Simulation summary

According to r2SCAN with semicore states, an In atom (bonded to 6 O at 2.11 to 2.31 Å) in amorphous In-Ga-Zn-O (In:Ga:Zn = 4:1:1) (defect-free, melt-quenched sample 2) (remark: such values missed their lab check, which had only other elements; a learned potential made the glass) has a nuclear quadrupole interaction constant C_Q(¹¹⁵In) of 260 MHz.
At the HSE06 on r2SCAN geometries level, an In atom (bonded to 6 O; 2.72 Å from the defect) at interstitial H (charge +1; as a hydroxyl; nearest metals In at 2.7 Å, In at 2.7 Å, Ga at 2.9 Å, In at 3.6 Å and Ga at 4.0 Å) in amorphous InGaZnO4 of low density (5.53 g/cm³) (remark: such values missed their lab check, which had only other elements; a learned potential made the glass) shows a nuclear quadrupole interaction constant C_Q(¹¹⁵In) of 229 MHz.
At the DFT-r2SCAN level, an In atom (bonded to 5 O; 3.73 Å from the defect) at interstitial H (charge +1; as a hydroxyl; nearest metals In at 2.5 Å, In at 2.6 Å, In at 2.9 Å, In at 3.2 Å and Zn at 3.2 Å) in amorphous In-Zn oxide (In:Zn = 1:1) (remark: such values missed their lab check, which had only other elements; a learned potential made the glass; includes a lasting rearrangement of the glass) shows a nuclear quadrupole interaction constant C_Q(¹¹⁵In) of 174 MHz and an asymmetry parameter η of the electric field gradient tensor of 0.76.
At the DFT-r2SCAN level, an In atom (bonded to 4 O at 2.03 to 2.20 Å) in amorphous In-Ga-Zn-O (In:Ga:Zn = 2:1:3) (defect-free, melt-quenched sample 2) (remark: such values missed their lab check, which had only other elements; a learned potential made the glass) shows a nuclear quadrupole interaction constant C_Q(¹¹⁵In) of 236 MHz and an asymmetry parameter η of the electric field gradient tensor of 0.68.